{"compound": "SnSe", "system": "(110) thin film, ≈8-Å-thick layer", "method": "LAK", "ionization energy [eV]": 4.59}